With r²SCAN, we obtain for beta-HfMo2O8 (C2/c) a calculated widest gap in the density of states around EF of 3.319 eV and a calculated ε(lowest unoccupied) − ε(highest occupied) of 3.319 eV. Calculations on the (11-20) face of sodium lithium lanthanum phosphide NaLi2LaP2 (#164) (slab thickness = 10.7 Å) with HSE yield a calculated energy band gap of 1.55 eV. With SevenNet-l3i5 (machine-learned potential), we obtain for Fe5Co2Pd2Ni intermetallic (#123) a ΔEf of -0.11 eV per atom. With r²SCAN, we obtain for the (100) surface of MgCu5 (C2/m) (3.9 Å film) a density of electronic states g(E) within roughly 0.2 eV on either side of the Fermi level of 0.314 states/eV per atom.